## zinc-blende SiGe (F-43m), interstitial vanadium (V, which isn't a vacancy), an ordered alloy, charge +2, spin 3/2, about Td symmetry, nucleus: Si with 4 Ge at 2.39 to 2.40 Å, 4.62 Å from the atom with the most spin, mean of 12 alike
DD-PBE0 on HSE06 geometries results
Voronoi atomic spin population ρ: -0.001 electrons

## amorphous In-Ga oxide (In:Ga = 1:2), Ga atom (bonded to 4 O; 2.33 Å from the defect) at interstitial H (charge -1; as H on metal; nearest metals In at 1.8 Å, Ga at 2.3 Å, Ga at 2.5 Å, In at 3.0 Å and In at 3.1 Å)
r2SCAN results
remark: not checked against measurements; a learned potential made the glass; usually not the lowest form at this charge; without the cell's charged background, about 0.2 eV higher per unit of positive charge; with the core hole its sign may differ
initial-state contribution to the Ga 1s binding energy shift from the average over Ga atoms in the defect-free film: -0.11 eV
Ga 1s binding energy shift in the initial-state approximation, relative to the same atom without the defect: -0.02 eV

## cubic RuTi (Pm-3m), Sc atom occupying a Ru lattice site (ScRu), rich limits set by the pure elements or spontaneous vacancies, ignoring other compounds
r2SCAN results
remark: not checked against measurements; may not be converged with the cell's size
defect formation energy of dissolved Sc, Ru-rich chemical potentials, bulk Sc reference: 2.88 eV
defect formation energy of dissolved Sc, Ti-rich chemical potentials, bulk Sc reference: 1.18 eV

## an extra Co atom in amorphous La2O3, charge +2, Fermi level at mid-gap, mean over cells' lowest sites
DD-PBE0 on r²SCAN geometries results
remark: not checked against measurements; a learned potential made the glass; the glass settled further in some cells
solution energy referenced to the isolated Co atom: -4.00 eV

## additional ruthenium atom in the amorphous TiSi2O6 matrix, mean over cells' lowest sites
r²SCAN+rVV10 on r²SCAN geometries results
remark: not checked against measurements; a learned potential made the glass; charge or spin leaves the guest in some cells
ε(2+/+) − Ev: 2.27 eV
ε(+/0) − Ev: 2.75 eV

## gaseous GaMe2(NEtMe), name: (ethylmethylamido)dimethylgallium
binary-encounter-Bethe (BEB) theory on G0W0 levels//ωB97X-D3(BJ) results
remark: not checked against measurements
total ionisation cross section σ_ion for 70 eV electrons: 21.4 Å²
total ionisation cross section σ_ion for 100 eV electrons: 20.8 Å²
total ionisation cross section σ_ion for 200 eV electrons: 16.6 Å²
total ionisation cross section σ_ion for 500 eV electrons: 9.95 Å²
total ionisation cross section σ_ion for 1000 eV electrons: 6.12 Å²

## an extra Ta atom in amorphous Si3N4, charge 0, mean over cells' lowest sites
r2SCAN results
remark: a learned potential made the glass; the guest binds to a flaw of the glass in some cells; charge or spin leaves the guest in some cells
Bader charge on the Ta atom: 1.86 e
M_tot: 1 μB

## O interstitial defect near the Al2O3–GaN(0001) interface, 0.1 Å into the amorphous Al2O3 from interface 2, the N face, (000-1), of GaN against Al2O3, bonded to 3 Al at charge 0, bonded to 3 Al at charge -2
HISS results
remark: one site in one model; shallow levels aren't counted; includes a wider rearrangement of the stack; the defect moves or rebonds away from this site; its depth differs with its charge
stable charge state at the VBM of GaN: 0.00 e
thermodynamically stable charge state at EF = E_CBM in GaN: -2 e

## GaN(10-10) with all top-layer Ga capped by one F and all top-layer N by one H, plus 4.1 adsorbed HF per nm², 0.99 nm² cell
r²SCAN+rVV10 results
remark: a rebuilt layer, which a real surface needn't reach; from a provisional projection
mean Ga–N back-bond ICOHP on the unmodified surface (bonds that stay intact, surface Ga later lifted and bonded to 3 added F): -5.67 eV
⟨ICOHP⟩ of intact Ga–N back bonds after modification (lifted surface Ga carrying 3 added F): -6.71 eV

## amorphous Ga2O3, Ga atom (bonded to 4 O; 3.20 Å from the defect) at an O vacancy holding one H (charge -1; as H on metal; the missing O was bonded to 3 Ga; nearest metals Ga at 1.4 Å, Ga at 1.7 Å, Ga at 2.1 Å, Ga at 3.1 Å and Ga at 3.5 Å)
HSE06 on r²SCAN geometries results
remark: such values missed their lab check; a learned potential made the glass; metals trap two of the electrons
quadrupole interaction constant C_Q of the ⁷¹Ga nucleus: -19.9 MHz

## bare Ru(0001), band of the C-C stretch of CH bonded to two C and Ru (mixed with the bend of CH bonded to two C and Ru; the 4th highest in wavenumber of 4 such; one mode per cell) at the reacting site after the step C5H5* → C5H4* + H* (earlier: Cp is adsorbed alone), 1.0 nm² cell
rev-vdW-DF2 results
remark: the product may have lower forms
⟨d⟩ of the stretching bonds: 1.478 Å

## HCO adsorbed on Mo(321) precovered with 5.4 I per nm², 1.11 nm² cell
r²SCAN+rVV10//rev-vdW-DF2 results
remark: the same calculation in rev-vdW-DF2 missed its lab check on clean surfaces
formation energy referenced to gas-phase CH4, H2O and H2: 1.12 eV
change in adsorbate binding energy from the clean surface (positive = weakened, negative = strengthened): 0.90 eV

## diamond cubic Si (Fd-3m), Ga-Au pair (GaSi–AuSi), charge +1, spin 1/2, about Cs symmetry, nucleus: Au with 3 Si at 2.42 to 2.44 Å and 1 Ga at 2.64 Å, part of the defect, 2.42 Å from the atom with the most spin
HSE06 results
Voronoi atomic spin population ρ: 0.159 electrons
l = 0 projected spin population in the atom's PAW sphere: -0.004 electrons
Np↑ − Np↓ in the atom's PAW sphere: 0.083 electrons
d contribution to the site's PAW-sphere spin magnetisation: 0.027 electrons

## gas-phase ligand exchange between Ta(N(CH3)2)5 and Si2H6 yielding TaH(N(CH3)2)4 and CH3N(CH3)SiH2SiH3
transition-state theory with Eckart tunneling on PW6B95-D3(BJ)//ωB97X-D3(BJ) results
remark: not checked against measurements
log₁₀ of the rate coefficient in cm³ molecule⁻¹ s⁻¹ at 100 °C in the high-pressure limit: -20.9
log₁₀ of the rate coefficient in cm³ molecule⁻¹ s⁻¹ at 200 °C in the high-pressure limit: -19.8
log₁₀ of the rate coefficient in cm³ molecule⁻¹ s⁻¹ at 300 °C in the high-pressure limit: -19.1
log₁₀ of the rate coefficient in cm³ molecule⁻¹ s⁻¹ at 400 °C in the high-pressure limit: -18.6

## polar orthorhombic (Pca21) ZrO2 with Al on 6.25% of the cation sites and H on 3.12% of the anion sites, stress-free, one quasi-random Zr30Al2O62H2 cell, single domain, axis 1 the long one and 3 along the polarization as counted from fluorite
LDA results
remark: not checked against measurements
elastic constant C11: 369 GPa
elastic constant C22: 372 GPa
elastic constant C33: 348 GPa
elastic constant C23: 125 GPa
elastic constant C13: 120 GPa
elastic constant C12: 151 GPa

## near-interface V_O, amorphous SiO2 on 1L MoS2, 8.0 Å into the amorphous SiO2 from interface 1, total charge 0, reaction: Si-Si + a free H atom → Si• + H-Si, or a bridge of H
HSE06+D3(BJ) results
remark: one path at one site in one model; may include a change elsewhere in the stack; not checked against measurements
initial-state energy relative to the neutral site and a free H atom: 0.05 eV
transition-state energy referenced to the bare neutral site and an isolated H atom: 0.09 eV
final-state energy vs. neutral site plus a gas-phase H atom: -1.52 eV

## formation of solid MoSi2 from gaseous Mo(N(CH3)2)4 and 2 SiH3CH3 with 4 CH3NCH2, 4 H2 and 2 CH4 as gaseous by-products
optB88-vdW//rev-vdW-DF2 results
remark: this method missed its lab check, putting depositions too far uphill
ΔE_rxn (electronic): 1.50 eV
reaction Gibbs energy at 200 °C with all gaseous species at partial pressures of 1 bar: -3.48 eV
reaction Gibbs energy at 300 °C with all gaseous species at partial pressures of 1 bar: -4.38 eV
reaction Gibbs energy at 400 °C with all gaseous species at partial pressures of 1 bar: -5.28 eV

## bare Cu(100) surface, ordered monolayer of the phosphonic acid C6H2F5O3P (R-PO(OH)2 → RPO3H* + ½ H2, R = pentafluorophenyl), 2.63 molecules per nm², 1 per cell
rev-vdW-DF2 results
mean molecule–substrate bond count: 4 per molecule
average O(molecule)–Cu(surface) bond distance: 2.22 Å

## hexagonal ZrB2 (P6/mmm), In interstitial migration
optB86b-vdW on r²SCAN geometries results
remark: not checked against measurements; a lower path may be missing
migration energy in the (001) plane: 4.08 eV

## cubic ordered Mg0.75Cd0.25Te (P-43m), O atom occupying a Te lattice site (OTe), an ordered alloy
DD-RSH-CAM results
nearest-neighbour O–Mg distance, charge state -2: 1.89 Å
distance of the O atom from the lattice site, charge -2: 1.07 Å

## AbC BaC-stacked HfSSe on SnS2, with HfSSe ordered Se-Hf-S from the bottom, sites lettered from the bottom, anions in capitals, strained to a common lattice
rev-vdW-DF2 results
remark: not checked against measurements
VBM relative to the vacuum level above: -5.930 eV
EC − E_vac,top: -5.473 eV

## Ge(100)-2×1 with the dangling bond of every dimer atom saturated by one H, etch step (*Ge)2(*GeH)Ge• + CH3Cl(g) → (*Ge)2(*GeH)GeCl + CH3(g) (the dangling bond taking Cl from CH3Cl), 1.28 nm² cell
r²SCAN+rVV10 results
remark: not checked against measurements
initial-state adsorption energy Ead (negative for binding): -0.24 eV
reaction energy from separated reactants to separated products: -0.14 eV
reaction energy from separated reactants to adsorbed products: -0.18 eV
energy required to desorb the volatile reaction product: 0.04 eV

## additional germanium atom in the amorphous Ta4N matrix, relaxed from the largest voids, mean over sites
r2SCAN results
remark: this method missed its lab check; a learned potential made the glass; other atoms move most in some hops; single hops understate the barrier to diffusion
lowest barrier for a single hop: 2.12 eV
E_sol(TS) of the lowest-barrier hop, ref. bulk Ge: 1.03 eV

## monoclinic ZrO2 (P21/c), N on O's site next to Ta on Zr's site, in its lowest form at each charge
HSE06 results
remark: not checked against measurements
change in defect formation energy at -1.5% volumetric strain under hydrostatic deformation, charge state 0: -51 meV
change in defect formation energy at +1.5% volumetric strain under hydrostatic deformation, charge state 0: 56 meV
strain-induced shift in formation energy under -2% in-plane biaxial strain on (001), charge state q = 0: -126 meV
strain-induced shift in formation energy under +2% in-plane biaxial strain on (001), charge state q = 0: 130 meV
formation energy change ΔE_form of the defect in charge state 0 (uniaxial stress ∥ [100], -1% strain): -15 meV
formation energy change ΔE_form of the defect in charge state 0 (uniaxial stress ∥ [100], +1% strain): 18 meV

## oxygen vacancy in amorphous In–Sn–Zn–O (In:Sn:Zn = 1:1:1), Fermi level at the conduction band minimum, against ½O2
DD-PBE0 results
remark: a learned potential made the glass; not checked against measurements
SD of E_form over sites (charge state +2): 0.81 eV

## Hf0.5Zr0.5O2:Ba (Pca2₁, 3.12% cation-site substitution, 1.56% of O sites vacant for charge balance), clamped to the polar phase's (001) plane at -3% biaxial strain, in its own lowest orientation, one quasi-random Zr16Hf15BaO63 cell
r²SCAN+rVV10 results
effective coordination of Ba atoms: 6.9
mean Ba bond length: 2.597 Å
effective coordination of Hf atoms: 6.7
mean Hf bond length: 2.121 Å
effective coordination of Zr atoms: 6.6
mean Zr bond length: 2.136 Å

## S monovacancy near the interface of h-BN-capped monolayer MoS2, 1.5 Å into the monolayer MoS2 from interface 1
HSE06+D3(BJ) results
remark: one site in one model; shallow levels aren't counted; the defect moves or rebonds away from this site; includes a wider rearrangement of the stack; a broken-symmetry spin state
equilibrium charge state at EF = E_VBM of monolayer MoS2: 1 e
ground-state defect charge q with εF at the monolayer MoS2 conduction-band minimum: -1 e

## cubic ordered Ga0.875Al0.125As (F-43m), interstitial Au (Au_i), an ordered alloy
r²SCAN with HSE06 band edges results
remark: a lower state may be missing
E_ZPL (hole capture, initial charge -1): 1.07 eV
lattice relaxation energy for hole capture by the -1 charge state: 0.29 eV
average vibrational quantum for hole capture by a center of charge -1: 18 meV
HR factor S, lower limit (h⁺ capture, charge state -1): 15.8
ΔEb (classical, nonradiative hole capture, q = -1): 0.51 eV
emission FWHM at room temperature for hole capture in charge state -1: 0.30 eV

## rutile GeO2, Cu atom occupying a Ge lattice site (CuGe), charge +1, spin 2, about C2v symmetry, nucleus: Cu with 6 O at 1.90 to 1.98 Å, part of the defect and with the most spin
PBEsol on HSE06 geometries results
remark: transition-metal guests' couplings missed their lab check; not a gapped ground state in this method; much of the isotropic part may be the PAW potential's error; the orbital term is left out, and may be large
isotropic ⁶³Cu HFCC: -99.6 MHz

## the reaction CH2CHCHCH2* → CH2CHCHCH* + H* on Rh(100)
optB88-vdW//rev-vdW-DF2 results
remark: not checked against measurements
ΔEr (each adsorbed species calculated separately): 0.09 eV

## ZrSSe/GaSe (top/bottom) heterobilayer, AbbA BcA, ZrSSe layer sequence Se-Zr-S from below, sites lettered from the bottom, anions in capitals, strained to a common lattice
LDA results
remark: not checked against measurements
spacing of the atomic planes bounding the van der Waals gap: 2.954 Å
dipole potential step (upper vacuum relative to lower vacuum): -89.8 mV
frequency of the shearing vibration between rigid layers: 17.6 cm-1
LB mode frequency (rigid-layer approximation): 33.6 cm-1

## trimethylsilylated amorphous SiO2 (2.1 OSiMe3 nm⁻², 2.1 OH nm⁻²), band of the antisymmetric Si-O stretch of OH bonded to Si (one mode per cell), 1.5 nm² cell
r²SCAN+rVV10 results
remark: not checked against measurements; one small patch, and a learned potential made the glass
per-cell infrared absorption intensity for light polarized normal to the surface: 4.8 km/mol